First-principles data

bare β-Si3N4(10-10), surface Si atom (bonded to 3 N, and to Cl of the adsorbate; 0.4 Å above the adsorbate-free surface's top heavy atom; Si-N 1.68 to 1.73 Å, Si-adsorbate Cl 2.20 Å) beside reacted ZrCl4 (split into Cl2Zr (on N and Si) and 2 × Cl (on Si)), coverage 0.76 per nm²; PBEsol ΔSCF on r²SCAN+rVV10 geometries (remark: its lab check passed, but had no case like this; other products may be lower); Si 2p3/2 core-level binding energy (CLBE, from the surface's pre-adsorption vacuum level, aligned to one measured peak) 108.41 eV; Si 2p3/2 relative binding energy (substrate line set to zero) 1.14 eV